Calculated properties

[PBEsol] (001) S1 Se1 Ti1 surface in Pnma, #62: surface energy = 0.04 J/m²
[r2SCAN+rVV10] (010) Bi2 Hg1 Sn1 surface in Pmmn, #59: surface energy = 0.50 J/m²
[r2SCAN] Be10 Mg3 N8 in P-3m1, #164: calculated least direct gap = 1.13 eV
[r2SCAN] (110) Bi2 Mg1 O4 surface in P42/mbc, #135: ionization potential = 6.33 eV
[r2SCANh] Al38 N39 V1 in P31m, #157: density = 3.32 g/cm³, energy above competing phases = 35 meV/atom
[RPA, on RPBE's structures] (001) Cu1 Pt1 Zn2 surface in I4/mmm, #139: adsorption energy of H in the RPA = -0.11 eV
[HSE06] SrLaAlZrO6 in R3: calculated band gap = 5.78 eV
[r2SCAN] NiPt2InSb2 in P63/mmc: calculated band gap = 0.00 eV
[HSE06] Au1 Ca2 N1 in R-3m, #166: calculated band gap = 1.33 eV
[r2SCAN+rVV10] N2 Rb1 Ta1 in P4/nmm, #129: volume = 17.7 Å³ per atom
[r2SCAN] F8 Sb1 Sc1 in C2/m, #12: electronic permittivity by r2SCAN = 1.93
[r2SCAN] Hf3Zn5 in R-3m: shear modulus = 69 GPa, Young's modulus = 174 GPa
[r2SCAN] Ac5 Ru1 S4 in P63/mmc, #194: net moment = 0.00 μB per atom
[r2SCAN] Li1 Sr4 Tl12 in Im-3m, #229: energy of the cheapest swap of two unlike atoms = 0.27 eV
[r2SCAN+rVV10] Ca3Cd2As4 in C2/m: net moment = 0.00 μB per atom
[r2SCAN+rVV10] HfMo3Cl10 in C2/m: density = 3.48 g/cm³, energy above competing phases = 13 meV/atom, cohesive energy = 4.21 eV/atom